DFT results

Ir$_2$Cu$_2$S$_5$O [#1] by DFT (PBEsol) => density of states within about 0.4 eV of the Fermi level 0.533 states/eV per atom
Ta$_2$AlC MAX phase, Mg atom occupying an Al lattice site (MgAl), 1 in 8 by HSE06 hybrid DFT => density of states within about 0.4 eV of the Fermi level 0.255 states/eV per atom
B1 NbC, P atom occupying a C lattice site (PC), 1 in 27 by r2SCAN meta-GGA => density of states within about 0.4 eV of the Fermi level 0.366 states/eV per atom
CoAu$_2$Cu$_3$Sn$_6$ intermetallic [#156] by DFT-LDA => density of states within about 0.4 eV of the Fermi level 0.451 states/eV per atom